Computed values

formula, case, theory, remark, "core-level Si 2p3/2 binding energy (from the vacuum level of the adsorbate-free surface, calibrated to one measured line) [eV]", core-level Si 2p3/2 binding-energy shift (relative to the substrate's own line) [eV], initial-state part of the Si 2p3/2 shift (relative to the substrate's own line) [eV], final-state (screening) part of the Si 2p3/2 shift (relative to the substrate's own line) [eV]
amorphous SiO2 with 4.1 Si-CH3 groups/nm², "surface Si atom (bonded to 2 O and C; 1.8 Å below the adsorbate-free surface's top heavy atom) beside reacted atomic H (turned into CH4 (with CH3 from the slab, with no bond to the surface)), coverage 0.69 × 10¹⁴ cm⁻²", r2SCAN ΔSCF on r2SCAN+rVV10 geometries, "its lab check passed, but had no case like this; one small patch, and a learned potential made the glass; other products may be lower", 106.88, -1.21, -0.92, -0.29